First-principles data

formula	symmetry	case	theory	atomic volume [Å3/atom]
MgZn$_2$O$_3$	I4/mmm	under 6 GPa	BLYP+D3(BJ)	9.4
Zr$_2$P$_2$O	C2/m	-1% biaxial strain parallel to (100)	r2SCAN meta-GGA	18.7